{"formula": "Mg2Cd3SeTe4 (11-20) surface", "sg": "R3m", "case": "t_film = 9.0 Å", "xc": "HSE12", "IP [eV]": 6.24}
{"formula": "Ge7SSe2Te4", "sg": "Cm", "case": "substitutional Bi on the Te site (Bi_Te) (site 2 of 4), 1 out of 12", "xc": "r2SCAN", "unit-cell parameter a [Å]": 7.934, "b lattice parameter [Å]": 4.024, "unit-cell edge length c [Å]": 23.29, "doped-site bond distance d_avg, averaged over the 6 nearest neighbours [Å]": 3.019, "relative change in mean atomic volume [%]": 1.421}
{"formula": "PtNiCu2Al6", "sg": "P3m1", "case": "neutral Al-site vacancy (V_Al) (site 3 of 6), supercell size: 30 atoms, reference: pure elements", "xc": "vdW-DF2", "remark": "doubtful: it includes the strain energy of another functional's geometry", "energy of formation [eV]": 0.78}
{"formula": "Ir3Ni5Si8", "sg": "Cm", "case": "neutral Ir-site vacancy (V_Ir) (6-fold site), 32-site supercell", "xc": "r2SCAN", "electronic DOS in a window of about ±0.4 eV centered on the Fermi energy [states/eV per atom]": 0.232}
{"formula": "ordered ScSn2.5Ge0.5", "sg": "Amm2", "xc": "MVS", "electronic DOS in a window of about ±0.4 eV centered on the Fermi energy [states/eV per atom]": 0.315}
{"formula": "PdSe2", "sg": "Pbca", "case": "Be substituting for Pd, 1 in 8", "xc": "PBEsol", "unit-cell parameter a [Å]": 6.099, "b lattice parameter [Å]": 6.099, "unit-cell edge length c [Å]": 6.099, "doped-site bond distance d_avg, averaged over the 6 nearest neighbours [Å]": 2.444, "relative change in mean atomic volume [%]": -1.985}
{"formula": "MgSc4Ag5", "sg": "P4/mmm", "xc": "PET-OMat-S (machine-learned potential)", "arithmetic mean of the Voigt and Reuss shear moduli [GPa]": 23.64, "Hill-averaged Young's modulus [GPa]": 63.95, "C11 [GPa]": 85.02, "C12 [GPa]": 63.87, "C13 [GPa]": 66.27, "C33 [GPa]": 88.95}
{"formula": "Zr3TaN2", "sg": "Cmcm", "case": "(010) surface, 11.0 Å film", "xc": "HISS", "computed band gap [eV]": 0.00}
{"formula": "YSc4AlN6", "sg": "Pm", "case": "Pb substituting for Sc (site 4 of 4), 1 in 16", "xc": "HSE06", "remark": "doubtful: it includes the strain energy of another functional's geometry", "ΔE_sub [eV]": 7.75}
{"formula": "Ti4AuInC2", "sg": "P-6m2", "case": "substitutional Al on the In site (Al_In), 1 out of 4", "xc": "PET-OMAD-S (machine-learned potential)", "ΔE_sub [eV]": 0.01}
{"formula": "ScAlO3 perovskite", "sg": "Pnma", "case": "substitutional H on the O site (H_O) (site 1 of 2), 1 out of 24", "xc": "r2SCAN", "computed maximum gap around the Fermi energy [eV]": 4.899, "computed HOMO-LUMO gap [eV]": 0.174}
{"formula": "Cs2GeCl4Br2 (101) surface", "sg": "I4/mmm", "case": "t_film = 11.9 Å", "xc": "HSE06", "CBM depth below vacuum [eV]": 3.88}
{"formula": "FeCo3Ge", "sg": "Cmcm", "xc": "SevenNet-l3i5 (machine-learned potential)", "wavenumber of the lowest-lying optical phonon at the Brillouin zone centre (negative if imaginary) [1/cm]": 62.15}
{"formula": "La2AgBi", "sg": "P4/mmm", "case": "neutral Ag-on-La antisite, 32-atom cell, from the pure elements", "xc": "r2SCAN+SOC", "remark": "doubtful: it includes the strain energy of another functional's geometry", "energy of formation [eV]": 1.30}
{"formula": "Pd3In", "sg": "Pm-3m", "case": "substitutional Cu on the Pd site (Cu_Pd), 1 out of 24", "xc": "r2SCAN", "electronic DOS in a window of about ±0.4 eV centered on the Fermi energy [states/eV per atom]": 0.637}
{"formula": "AgBO2", "sg": "I-42d", "xc": "r2SCAN", "electron effective mass m* [mₑ]": 0.48}
{"formula": "ordered InP0.125As0.875", "sg": "Cm", "case": "substitutional Sb on the As site (Sb_As) (site 4 of 7), 1 out of 21", "xc": "r2SCAN", "computed HOMO-LUMO gap [eV]": 0.070}
{"formula": "FeTaTe3", "sg": "P21/m", "case": "ultrathin sheet, 1L nanosheet", "xc": "rev-vdW-DF2", "electronic DOS in a window of about ±0.2 eV centered on the Fermi energy [states/eV per atom]": 0.399, "maximum local spin moment [μ_B]": 1.962}
{"formula": "ZnSnAsSb", "sg": "Cc", "case": "substitutional Hg on the Zn site (Hg_Zn), 1 out of 8", "xc": "r2SCAN", "unit-cell parameter a [Å]": 8.663, "b lattice parameter [Å]": 8.675, "unit-cell edge length c [Å]": 7.475, "doped-site bond distance d_avg, averaged over the 4 nearest neighbours [Å]": 2.704, "relative change in mean atomic volume [%]": 1.486}
{"formula": "SnPtSe4", "sg": "P-3m1", "case": "substitutional Ga on the Sn site (Ga_Sn), 1 out of 4", "xc": "r2SCAN+rVV10", "unit-cell parameter a [Å]": 3.778, "unit-cell edge length c [Å]": 11.01, "doped-site bond distance d_avg, averaged over the 6 nearest neighbours [Å]": 2.616, "relative change in mean atomic volume [%]": -5.136}
{"formula": "Y2HfIr3", "sg": "P4/mmm", "xc": "PBEsol", "remark": "doubtful", "electronic DOS in a window of about ±0.4 eV centered on the Fermi energy [states/eV per atom]": 0.461}
{"formula": "Mg2MnCl6", "case": "neutral Mn-on-Mg antisite defect (Mn_Mg) in a sheet, 27-site supercell", "xc": "vdW-DF", "total spin magnetic moment of the cell [μ_B]": 20, "maximum local spin moment [μ_B]": 4.621}
{"formula": "TiRh8 (110) surface", "sg": "I4/mmm", "case": "t_film = 5.7 Å", "xc": "PBEsol", "vacuum work function [eV]": 4.89}
{"formula": "ordered Sn0.5Ge0.25Si0.25", "sg": "P-3m1", "xc": "MACE-MPA-0 (machine-learned potential)", "formation enthalpy [eV per atom]": 0.13}
{"formula": "cubic CsK2Sb", "case": "substitutional Na on the Cs site (Na_Cs), 1 out of 8", "xc": "PBEsol", "computed maximum gap around the Fermi energy [eV]": 0.622, "computed HOMO-LUMO gap [eV]": 0.622, "experiment": "undoped CsK2Sb (Fm-3m): band gap = 1.0 eV"}
{"formula": "CuMoO4-III", "case": "substitutional Sb on the Cu site (Sb_Cu), 1 out of 4", "xc": "PBEsol", "remark": "not the ground state", "ΔE_sub [eV]": -2.01}
{"formula": "Sc2PdPt3Zn3", "sg": "Cm", "xc": "r2SCAN", "reflectance (589 nm) [%]": 57.55, "real refractive index (589 nm)": 2.732, "optical constant k at λ = 589 nm": 3.438, "real refractive index (193 nm)": 1.532, "optical constant k at λ = 193 nm": 2.144}
{"formula": "ScV4Al8", "sg": "I4/mmm", "case": "neutral vanadium-site vacancy (v_V), 26-site supercell", "xc": "mTASK", "electronic DOS in a window of about ±0.4 eV centered on the Fermi energy [states/eV per atom]": 0.579}
{"formula": "NbTe4", "sg": "C2/c", "case": "substitutional Ge on the Nb site (Ge_Nb), 1 out of 6", "xc": "PBEsol", "remark": "doubtful", "ΔE_sub [eV]": 2.57}
{"formula": "ZrFeP", "sg": "Pnma", "xc": "HSE06", "cell volume per atom [Å³ per atom]": 13.6}
{"formula": "ilmenite-type ZnSiO3", "case": "substitutional Pt on the Zn site (Pt_Zn), 7.14% Pt doping", "xc": "HSE06", "unit-cell parameter a [Å]": 4.748, "unit-cell edge length c [Å]": 13.95, "doped-site bond distance d_avg, averaged over the 3 nearest neighbours [Å]": 2.143, "relative change in mean atomic volume [%]": 1.182}
{"formula": "Pt3Cu (11-20) surface", "sg": "R-3m", "case": "t_film = 4.1 Å", "xc": "PBEsol", "surface formation energy [J/m²]": 2.39}